DFT results

Formula, System, Method, Remark, Ea from the initial state of the path [eV], ΔE‡ relative to separated reactants [eV], "Overall barrier height including desorption, max(Ej − Ei) over all states i and later states j [eV]"
α-cristobalite SiO2(101) with 4.9 single silanols per nm², "reaction O-H* + BCl3 + pyridine → O-BCl2* + pyridine·HCl (first ligand exchange), 1.63 nm² cell", HSE06-D3(BJ)//r2SCAN+rVV10 with a ωB97M-V cluster correction, r2SCAN+rVV10 missed its lab check on barriers; a higher saddle may lie on the way; the saddle covers only a later part of the step, 0.16, -2.58, 1.65